Relaxed structures from a DFT study of these cases:
- a 2-atom Bi cluster on Rh(111)
- a single Bi adatom on Rh(111)
- a 3-atom Bi cluster on Rh(111)
- a 4-atom Bi cluster on Rh(111)
- a 5-atom Bi cluster on Rh(111)
- a 6-atom Bi cluster on Rh(111)

They can include metastable forms and reference structures, such as a clean host or a free molecule. Learned potentials proposed many of the starting structures, and made any amorphous part.

A slab (Bi5Rh64), relaxed in RPBE with the first 32 atoms held:
69
Lattice="10.9002 0 0 5.4501 9.4399 0 0 0 25.5347" pbc="T T F"
Rh 1.362 0.787 2.035
Rh 4.088 0.787 2.035
Rh 6.812 0.787 2.035
Rh 9.538 0.787 2.035
Rh 2.725 3.147 2.035
Rh 5.45 3.147 2.035
Rh 8.175 3.147 2.035
Rh 10.9 3.147 2.035
Rh 4.088 5.506 2.035
Rh 6.812 5.506 2.035
Rh 9.538 5.506 2.035
Rh 12.262 5.506 2.035
Rh 5.45 7.866 2.035
Rh 8.175 7.866 2.035
Rh 10.9 7.866 2.035
Rh 13.625 7.866 2.035
Rh 2.725 1.573 4.259
Rh 5.45 1.573 4.259
Rh 8.175 1.573 4.259
Rh 10.9 1.573 4.259
Rh 4.088 3.933 4.259
Rh 6.812 3.933 4.259
Rh 9.538 3.933 4.259
Rh 12.262 3.933 4.259
Rh 5.45 6.293 4.259
Rh 8.175 6.293 4.259
Rh 10.9 6.293 4.259
Rh 13.625 6.293 4.259
Rh 6.812 8.653 4.259
Rh 9.538 8.653 4.259
Rh 12.262 8.653 4.259
Rh 14.988 8.653 4.259
Rh 2.715 0.004 6.441
Rh 5.462 0.01 6.442
Rh 9.55 2.365 6.424
Rh 10.889 4.716 6.43
Rh 9.536 7.074 6.434
Rh 12.262 7.076 6.434
Rh 1.377 2.359 6.461
Rh 4.082 2.366 6.467
Rh 6.805 2.364 6.465
Rh 2.743 4.727 6.459
Rh 5.455 4.713 6.475
Rh 8.16 4.717 6.46
Rh 4.091 7.077 6.473
Rh 6.813 7.081 6.463
Rh 5.449 9.434 6.471
Rh 13.624 9.434 6.46
Rh 4.092 0.733 8.638
Rh 8.221 3.128 8.647
Rh 10.885 3.145 8.617
Rh 9.556 5.511 8.632
Rh 12.191 5.529 8.638
Rh 8.221 7.885 8.645
Rh 10.895 7.868 8.621
Rh 1.362 0.811 8.651
Rh 6.805 0.765 8.667
Rh 9.546 0.833 8.658
Rh 4.099 5.514 8.677
Rh 13.583 7.853 8.685
Rh 5.449 3.135 8.76
Rh 2.679 3.166 8.783
Rh 6.817 5.506 8.766
Rh 5.433 7.885 8.757
Bi 3.994 2.054 10.933
Bi 7.024 3.772 10.93
Bi 13.519 5.154 10.895
Bi 7.011 7.258 10.925
Bi 14.78 8.83 10.894

A slab (Bi5Rh64, net moment 2.1 μB), relaxed in r2SCAN+rVV10 with the first 32 atoms held:
69
Lattice="10.7147 0 0 5.3573 9.2792 0 0 0 25.1" pbc="T T F"
Rh 1.339 0.774 2
Rh 4.019 0.774 2
Rh 6.696 0.774 2
Rh 9.376 0.774 2
Rh 2.679 3.093 2
Rh 5.357 3.093 2
Rh 8.036 3.093 2
Rh 10.715 3.093 2
Rh 4.019 5.412 2
Rh 6.696 5.412 2
Rh 9.376 5.412 2
Rh 12.054 5.412 2
Rh 5.357 7.732 2
Rh 8.036 7.732 2
Rh 10.715 7.732 2
Rh 13.393 7.732 2
Rh 2.679 1.546 4.187
Rh 5.357 1.546 4.187
Rh 8.036 1.546 4.187
Rh 10.715 1.546 4.187
Rh 4.019 3.866 4.187
Rh 6.696 3.866 4.187
Rh 9.376 3.866 4.187
Rh 12.054 3.866 4.187
Rh 5.357 6.186 4.187
Rh 8.036 6.186 4.187
Rh 10.715 6.186 4.187
Rh 13.393 6.186 4.187
Rh 6.696 8.506 4.187
Rh 9.376 8.506 4.187
Rh 12.054 8.506 4.187
Rh 14.733 8.506 4.187
Rh 2.678 0.004 6.342
Rh 5.374 0.007 6.345
Rh 10.698 0.007 6.345
Rh 1.337 2.31 6.317
Rh 4.019 2.31 6.317
Rh 5.356 4.641 6.33
Rh 10.716 4.641 6.329
Rh 13.393 4.652 6.335
Rh 6.701 6.946 6.316
Rh 9.37 6.946 6.316
Rh 12.062 6.975 6.345
Rh 14.724 6.975 6.345
Rh 8.036 0.015 6.436
Rh 6.709 2.311 6.372
Rh 9.363 2.311 6.372
Rh 8.036 4.618 6.359
Rh 1.371 0.778 8.498
Rh 3.986 0.778 8.498
Rh 2.678 3.102 8.482
Rh 5.282 3.127 8.459
Rh 10.789 3.127 8.459
Rh 4.01 5.411 8.502
Rh 6.699 5.421 8.494
Rh 9.373 5.421 8.494
Rh 12.061 5.411 8.501
Rh 5.426 7.71 8.452
Rh 8.036 7.721 8.479
Rh 10.645 7.709 8.451
Rh 6.656 0.77 8.714
Rh 9.415 0.769 8.714
Rh 8.037 3.128 8.65
Rh 13.392 7.702 8.663
Bi 6.375 2.615 10.79
Bi 9.7 2.607 10.79
Bi 11.718 8.218 10.794
Bi 15.065 8.209 10.794
Bi 8.036 0.763 12.749

A slab (Bi5Rh64), relaxed in RPBE with the first 32 atoms held:
69
Lattice="10.9002 0 0 5.4501 9.4399 0 0 0 25.5347" pbc="T T F"
Rh 1.362 0.787 2.035
Rh 4.088 0.787 2.035
Rh 6.812 0.787 2.035
Rh 9.538 0.787 2.035
Rh 2.725 3.147 2.035
Rh 5.45 3.147 2.035
Rh 8.175 3.147 2.035
Rh 10.9 3.147 2.035
Rh 4.088 5.506 2.035
Rh 6.812 5.506 2.035
Rh 9.538 5.506 2.035
Rh 12.262 5.506 2.035
Rh 5.45 7.866 2.035
Rh 8.175 7.866 2.035
Rh 10.9 7.866 2.035
Rh 13.625 7.866 2.035
Rh 2.725 1.573 4.259
Rh 5.45 1.573 4.259
Rh 8.175 1.573 4.259
Rh 10.9 1.573 4.259
Rh 4.088 3.933 4.259
Rh 6.812 3.933 4.259
Rh 9.538 3.933 4.259
Rh 12.262 3.933 4.259
Rh 5.45 6.293 4.259
Rh 8.175 6.293 4.259
Rh 10.9 6.293 4.259
Rh 13.625 6.293 4.259
Rh 6.812 8.653 4.259
Rh 9.538 8.653 4.259
Rh 12.262 8.653 4.259
Rh 14.988 8.653 4.259
Rh 2.725 0.004 6.439
Rh 1.358 2.351 6.419
Rh 4.091 2.351 6.419
Rh 5.449 4.721 6.434
Rh 10.901 4.721 6.433
Rh 13.625 4.732 6.434
Rh 6.815 7.066 6.418
Rh 9.535 7.066 6.418
Rh 5.468 0.008 6.45
Rh 8.175 0.015 6.539
Rh 10.882 0.008 6.45
Rh 6.825 2.352 6.476
Rh 9.525 2.352 6.476
Rh 8.175 4.696 6.464
Rh 12.271 7.096 6.451
Rh 14.979 7.096 6.451
Rh 1.398 0.792 8.63
Rh 4.051 0.792 8.63
Rh 2.725 3.155 8.611
Rh 5.373 3.18 8.603
Rh 10.977 3.18 8.603
Rh 4.079 5.502 8.635
Rh 6.813 5.516 8.628
Rh 9.537 5.516 8.627
Rh 12.271 5.502 8.635
Rh 5.519 7.844 8.596
Rh 10.831 7.843 8.596
Rh 8.175 7.856 8.606
Rh 8.176 3.184 8.798
Rh 13.624 7.836 8.813
Rh 6.769 0.781 8.856
Rh 9.581 0.78 8.856
Bi 6.498 2.633 10.977
Bi 9.857 2.626 10.977
Bi 11.933 8.383 10.983
Bi 15.314 8.375 10.983
Bi 8.176 0.774 13.026

A slab (Bi6Rh64), relaxed in PBEsol with the first 32 atoms held:
70
Lattice="10.692 0 0 5.346 9.2596 0 0 0 25.047" pbc="T T F"
Rh 1.336 0.772 1.996
Rh 4.01 0.772 1.996
Rh 6.682 0.772 1.996
Rh 9.356 0.772 1.996
Rh 2.673 3.087 1.996
Rh 5.346 3.087 1.996
Rh 8.019 3.087 1.996
Rh 10.692 3.087 1.996
Rh 4.01 5.401 1.996
Rh 6.682 5.401 1.996
Rh 9.356 5.401 1.996
Rh 12.028 5.401 1.996
Rh 5.346 7.716 1.996
Rh 8.019 7.716 1.996
Rh 10.692 7.716 1.996
Rh 13.365 7.716 1.996
Rh 2.673 1.543 4.178
Rh 5.346 1.543 4.178
Rh 8.019 1.543 4.178
Rh 10.692 1.543 4.178
Rh 4.01 3.858 4.178
Rh 6.682 3.858 4.178
Rh 9.356 3.858 4.178
Rh 12.028 3.858 4.178
Rh 5.346 6.173 4.178
Rh 8.019 6.173 4.178
Rh 10.692 6.173 4.178
Rh 13.365 6.173 4.178
Rh 6.682 8.488 4.178
Rh 9.356 8.488 4.178
Rh 12.028 8.488 4.178
Rh 14.702 8.488 4.178
Rh 2.657 -0.001 6.317
Rh 8.02 0.007 6.344
Rh 1.35 2.33 6.325
Rh 4.016 2.312 6.335
Rh 6.68 2.312 6.346
Rh 5.333 4.645 6.343
Rh 8.012 4.625 6.338
Rh 10.693 4.62 6.336
Rh 6.678 6.941 6.332
Rh 9.37 6.949 6.296
Rh 12.033 6.944 6.32
Rh 5.353 9.253 6.339
Rh 10.68 9.258 6.316
Rh 9.358 2.316 6.365
Rh 2.674 4.628 6.359
Rh 14.691 6.943 6.361
Rh 3.997 0.708 8.501
Rh 6.637 0.748 8.502
Rh 1.315 0.802 8.477
Rh 9.37 0.763 8.522
Rh 5.372 3.124 8.499
Rh 10.709 3.074 8.541
Rh 6.675 5.389 8.493
Rh 9.342 5.444 8.467
Rh 11.993 5.438 8.501
Rh 8.051 7.676 8.469
Rh 10.683 7.708 8.456
Rh 13.319 7.724 8.525
Rh 2.684 3.042 8.555
Rh 8.008 3.09 8.589
Rh 4.015 5.395 8.629
Rh 5.385 7.721 8.559
Bi 7.957 1.246 10.737
Bi 4.463 2.033 10.714
Bi 9.488 4.118 10.715
Bi 7.039 8.666 10.669
Bi 12.928 4.458 10.772
Bi 14.655 7.21 10.767

A slab (Bi6Rh64), relaxed in PBEsol with the first 32 atoms held:
70
Lattice="10.692 0 0 5.346 9.2596 0 0 0 25.047" pbc="T T F"
Rh 1.336 0.772 1.996
Rh 4.01 0.772 1.996
Rh 6.682 0.772 1.996
Rh 9.356 0.772 1.996
Rh 2.673 3.087 1.996
Rh 5.346 3.087 1.996
Rh 8.019 3.087 1.996
Rh 10.692 3.087 1.996
Rh 4.01 5.401 1.996
Rh 6.682 5.401 1.996
Rh 9.356 5.401 1.996
Rh 12.028 5.401 1.996
Rh 5.346 7.716 1.996
Rh 8.019 7.716 1.996
Rh 10.692 7.716 1.996
Rh 13.365 7.716 1.996
Rh 2.673 1.543 4.178
Rh 5.346 1.543 4.178
Rh 8.019 1.543 4.178
Rh 10.692 1.543 4.178
Rh 4.01 3.858 4.178
Rh 6.682 3.858 4.178
Rh 9.356 3.858 4.178
Rh 12.028 3.858 4.178
Rh 5.346 6.173 4.178
Rh 8.019 6.173 4.178
Rh 10.692 6.173 4.178
Rh 13.365 6.173 4.178
Rh 6.682 8.488 4.178
Rh 9.356 8.488 4.178
Rh 12.028 8.488 4.178
Rh 14.702 8.488 4.178
Rh 2.657 0.006 6.342
Rh 5.347 0.004 6.32
Rh 8.036 0.006 6.341
Rh 4.004 2.307 6.314
Rh 6.69 2.307 6.314
Rh 5.347 4.638 6.32
Rh 8.016 4.639 6.312
Rh 10.693 4.605 6.343
Rh 13.369 4.639 6.312
Rh 9.365 6.928 6.302
Rh 12.02 6.929 6.302
Rh 4.018 6.957 6.332
Rh 6.675 6.957 6.332
Rh 10.693 0.004 6.394
Rh 9.366 2.31 6.354
Rh 12.02 2.309 6.354
Rh 2.745 3.134 8.44
Rh 7.948 3.134 8.441
Rh 8.083 7.682 8.436
Rh 13.303 7.682 8.435
Rh 4.047 0.777 8.482
Rh 6.648 0.779 8.482
Rh 5.347 3.095 8.463
Rh 4.022 5.402 8.479
Rh 6.671 5.401 8.48
Rh 9.361 5.414 8.469
Rh 12.025 5.414 8.467
Rh 10.693 7.712 8.452
Rh 1.366 0.773 8.629
Rh 9.328 0.774 8.629
Rh 10.693 3.13 8.659
Rh 5.346 7.695 8.651
Bi 1.706 2.511 10.741
Bi 8.995 2.519 10.741
Bi 7.059 8.294 10.74
Bi 14.323 8.302 10.739
Bi 10.697 2.124 13.466
Bi 5.343 8.593 13.456

A slab (Bi6Rh64, net moment 2.5 μB), relaxed in r2SCAN+rVV10 with the first 32 atoms held:
70
Lattice="10.7147 0 0 5.3573 9.2792 0 0 0 25.1" pbc="T T F"
Rh 1.339 0.774 2
Rh 4.019 0.774 2
Rh 6.696 0.774 2
Rh 9.376 0.774 2
Rh 2.679 3.093 2
Rh 5.357 3.093 2
Rh 8.036 3.093 2
Rh 10.715 3.093 2
Rh 4.019 5.412 2
Rh 6.696 5.412 2
Rh 9.376 5.412 2
Rh 12.054 5.412 2
Rh 5.357 7.732 2
Rh 8.036 7.732 2
Rh 10.715 7.732 2
Rh 13.393 7.732 2
Rh 2.679 1.546 4.187
Rh 5.357 1.546 4.187
Rh 8.036 1.546 4.187
Rh 10.715 1.546 4.187
Rh 4.019 3.866 4.187
Rh 6.696 3.866 4.187
Rh 9.376 3.866 4.187
Rh 12.054 3.866 4.187
Rh 5.357 6.186 4.187
Rh 8.036 6.186 4.187
Rh 10.715 6.186 4.187
Rh 13.393 6.186 4.187
Rh 6.696 8.506 4.187
Rh 9.376 8.506 4.187
Rh 12.054 8.506 4.187
Rh 14.733 8.506 4.187
Rh 5.357 0.004 6.336
Rh 4.011 2.31 6.327
Rh 6.703 2.309 6.327
Rh 5.357 4.649 6.336
Rh 8.034 4.649 6.324
Rh 13.396 4.649 6.324
Rh 9.386 6.943 6.315
Rh 12.043 6.943 6.315
Rh 4.027 6.974 6.345
Rh 6.688 6.974 6.345
Rh 2.658 0.007 6.357
Rh 8.056 0.007 6.357
Rh 10.715 0.006 6.423
Rh 9.387 2.311 6.372
Rh 12.042 2.311 6.372
Rh 10.715 4.614 6.359
Rh 4.054 0.781 8.503
Rh 6.66 0.781 8.503
Rh 2.752 3.141 8.458
Rh 5.357 3.105 8.487
Rh 7.962 3.141 8.457
Rh 4.03 5.417 8.502
Rh 6.684 5.417 8.502
Rh 9.38 5.424 8.49
Rh 12.049 5.424 8.49
Rh 8.101 7.701 8.452
Rh 10.715 7.728 8.475
Rh 13.329 7.701 8.452
Rh 1.373 0.777 8.689
Rh 9.342 0.778 8.689
Rh 10.715 3.135 8.696
Rh 5.357 7.712 8.689
Bi 1.712 2.555 10.767
Bi 9.004 2.559 10.766
Bi 7.081 8.281 10.763
Bi 14.347 8.285 10.764
Bi 10.714 2.115 13.507
Bi 5.357 8.607 13.498

A slab (Bi6Rh64), relaxed in RPBE with the first 32 atoms held:
70
Lattice="10.9002 0 0 5.4501 9.4399 0 0 0 25.5347" pbc="T T F"
Rh 1.362 0.787 2.035
Rh 4.088 0.787 2.035
Rh 6.812 0.787 2.035
Rh 9.538 0.787 2.035
Rh 2.725 3.147 2.035
Rh 5.45 3.147 2.035
Rh 8.175 3.147 2.035
Rh 10.9 3.147 2.035
Rh 4.088 5.506 2.035
Rh 6.812 5.506 2.035
Rh 9.538 5.506 2.035
Rh 12.262 5.506 2.035
Rh 5.45 7.866 2.035
Rh 8.175 7.866 2.035
Rh 10.9 7.866 2.035
Rh 13.625 7.866 2.035
Rh 2.725 1.573 4.259
Rh 5.45 1.573 4.259
Rh 8.175 1.573 4.259
Rh 10.9 1.573 4.259
Rh 4.088 3.933 4.259
Rh 6.812 3.933 4.259
Rh 9.538 3.933 4.259
Rh 12.262 3.933 4.259
Rh 5.45 6.293 4.259
Rh 8.175 6.293 4.259
Rh 10.9 6.293 4.259
Rh 13.625 6.293 4.259
Rh 6.812 8.653 4.259
Rh 9.538 8.653 4.259
Rh 12.262 8.653 4.259
Rh 14.988 8.653 4.259
Rh 5.45 0.005 6.437
Rh 4.08 2.351 6.43
Rh 6.82 2.351 6.43
Rh 5.45 4.73 6.436
Rh 8.173 4.728 6.43
Rh 13.627 4.728 6.43
Rh 9.547 7.063 6.418
Rh 12.253 7.063 6.418
Rh 2.705 0.007 6.462
Rh 8.195 0.007 6.462
Rh 10.9 0.006 6.526
Rh 9.549 2.353 6.477
Rh 12.252 2.353 6.477
Rh 10.9 4.694 6.463
Rh 4.096 7.094 6.451
Rh 6.804 7.094 6.451
Rh 4.127 0.794 8.637
Rh 6.774 0.794 8.637
Rh 2.799 3.194 8.606
Rh 5.45 3.157 8.619
Rh 8.101 3.194 8.606
Rh 4.1 5.505 8.636
Rh 6.8 5.505 8.637
Rh 9.541 5.52 8.625
Rh 12.259 5.52 8.625
Rh 8.24 7.835 8.599
Rh 13.561 7.835 8.599
Rh 10.9 7.862 8.608
Rh 1.397 0.787 8.83
Rh 9.503 0.787 8.83
Rh 10.9 3.193 8.835
Rh 5.45 7.841 8.828
Bi 7.185 8.433 10.948
Bi 14.615 8.435 10.948
Bi 1.721 2.586 10.951
Bi 9.18 2.588 10.951
Bi 10.901 2.211 13.832
Bi 5.45 8.835 13.807
